Simulation summary

## HfRhCuAl (F-43m), Sc<sub>Hf</sub> defect, 1 in 8
SG4 results
density of states within about 0.4 eV of the Fermi level: 0.564 states/eV per atom

## Sc<sub>4</sub>GaC<sub>2</sub>Bi (P-6m2)
HISS results
density of states within about 0.2 eV of the Fermi level: 0.169 states/eV per atom

## La₄SOSe₄ (Amm2, No. 38)
SevenNet-l3i5+D3(BJ) (machine-learned potential) results
volume: 26 Å³/atom

## KTl (Cmce), O<sub>i</sub><sup>×</sup> defect, 24-atom cell, Tl-rich
TM results
remark: doubtful: it includes the strain energy of another functional's geometry
formation energy: -2.4 eV

## RuIr(001) surface (Pmma), 18.8 Å film
MACE-MPA-0 (machine-learned potential) results
surface energy: 2.6 J/m2

## SbSeCl (P21/m), sheet, 3 layers
rVV10 results
hole mass (harmonic mean over directions): 1.476 m_e

## magnesium metavanadate (C2/c), Cu<sub>Mg</sub> defect, 1 in 4
r²SCAN+D3(BJ) results
net spin moment of the cell: 1 μB
largest spin moment on one atom: 0.696 μB

## CaMgPd, (100) film, about 14 Å thick, with Cd for the outermost Mg
SG4 results
density of states within about 0.2 eV of the Fermi level: 0.410 states/eV per atom